Computed values

1. Ni3Si in Pm-3m, No. 221, +6.75% shear deformation between [110] and [001]: MACE-MPA-0 (machine-learned potential) (remark: without LO-TO splitting) highest phonon wavenumber at q = 0 (without LO–TO splitting) 321 1/cm
2. β-SnTe, +2% [110] uniaxial strain: PET-MAD-S 1.6 (machine-learned potential) wavenumber of the lowest-lying optical phonon at the Brillouin zone centre (negative if imaginary) -34.05 1/cm
3. HgPbS2 in P-4m2, No. 115, pressurized to 1.5 GPa: r²SCAN volume 29.7 A^3/atom
4. MgCd4Se5 in R3m, No. 160: HSE wavenumber of the lowest-lying optical phonon at the Brillouin zone centre (negative if imaginary) 26.00 1/cm
5. GaAl3N3As in Cm, No. 8, pressurized to 2 GPa: r²SCAN unit-cell parameter a 12.26 Å, unit-cell edge length b 3.315 Å, c-axis lattice parameter 5.784 Å, density ρ 4.232 g/cm3, average nearest-neighbor distance ⟨dNN⟩ 1.965 Å, minimum first-shell distance around N 1.886 Å
6. α-BeO, +5.4% shear deformation between [0001] and [1-100]: r2SCAN-L energy difference ΔE with respect to the unstrained lattice 8.875 meV atom⁻¹, shear stress component 7.611 GPa
7. L12 Pt3In in Pm-3m: r²SCAN wavenumber of the lowest-lying optical phonon at the Brillouin zone centre (negative if imaginary) 99.00 1/cm, λep 0.434, conduction-electron mean free path at 300 K 5.458 nm
8. Y2Si2O7 in C2/m, on the lattice of Sc2Si2O7: HSE theoretical smallest direct gap 7.031 eV
9. WTiS2Se2 in P-6m2: HSE06+D3(BJ) C44 18.34 GPa, Poisson's ratio (Voigt–Reuss–Hill average) 0.241
10. Mo3Rh2Co in P-6m2, No. 187, pressurized to 8 GPa: PBEsol+SOC DOS within ~0.2 eV of EF 0.950 states/eV per atom, largest local magnetic moment (spin contribution) 0.455 Bohr magnetons, highest atom-resolved orbital moment mL in absolute value 0.034 Bohr magnetons
11. open-framework Si (Si24) in Cmcm, No. 63, ε_biax = +0.5% in the (010) plane: GFN1-xTB (tight binding) wavenumber of the lowest-lying optical phonon at the Brillouin zone centre (negative if imaginary) 47.94 1/cm
12. Hg2Mg4SeTe5 in P3m1, No. 156, +0.8% [11-20] uniaxial strain: r²SCAN (remark: without LO-TO splitting) highest phonon wavenumber at q = 0 (without LO–TO splitting) 299 1/cm